| Formula | Symmetry | Method | Remark | Energy of mixing from TiIrPt2 and TiIrRh2 in the P4/mmm structure [meV/atom] |
|---|---|---|---|---|
| orthorhombic TiIrRhPt | Pmmm | r2SCAN meta-GGA | doubtful | -42.88 |